At the r2SCAN meta-GGA level, trigonal Co₂Ga₂Se₂S₃ in P3̄m1 shows a maximum magnetic moment on an individual atom of 2.43 Bohr magnetons, a saturation magnetisation μ_0M_s of 0.00 T and a min(E_non-FM) − E_FM of -127 meV per magnetic atom.